DFT results

Q: What does r²SCAN give for the 11 O atoms (those within 4 Å of the defect) at interstitial H (charge -1; as H on metal; nearest metals Zn at 1.7 Å, Ga at 1.7 Å, Zn at 2.7 Å, Ga at 3.2 Å and Ga at 3.2 Å) in amorphous InGaZnO₄ (a-InGaZnO₄) (remark: not checked against measurements; a learned potential made the glass; usually not the lowest form at this charge; without the cell's charged background, about 0.2 eV higher per unit of positive charge)?
A: The mean initial-state O 1s binding-energy shift (relative to the same atoms without the defect) is -0.23 eV.